Q: What does r²SCAN ΔSCF on r²SCAN+rVV10 geometries give for a surface N atom (bonded to 2 Si, and to Hf of the adsorbate; level with the adsorbate-free surface's top heavy atom; one of 2 alike) beside reacted HfCl4 (split into Cl2Hf (on N and Si) and 2 × Cl (on Si)) on clean (10-10) surface of β-Si3N4 (adsorption density 0.76 nm⁻²) (remark: its lab check passed, but had no case like this; other products may be lower)?
A: The BE(N 1s) relative to E_vac of the surface prior to adsorption (single-line experimental calibration) is 403.09 eV, the E_B(N 1s) − E_B(substrate N 1s) is -0.42 eV, the initial-state contribution to the substrate-referenced nitrogen 1s binding-energy shift is -0.16 eV and the final-state relaxation term in BE(N 1s) − BE(substrate N 1s) is -0.26 eV.

Q: What does PBEsol ΔSCF on r²SCAN+rVV10 geometries give for an N atom (in a molecule with no bond to the surface; bonded to N and C) of intact adsorbed benzotriazole on amorphous SiO2 with 4.1 Si-CH3 groups/nm² (adsorption density 0.69 nm⁻²) (remark: its lab check passed, but had no case like this; one small patch, and a learned potential made the glass)?
A: The BE(N 1s) relative to E_vac of the surface prior to adsorption (single-line experimental calibration) is 403.95 eV.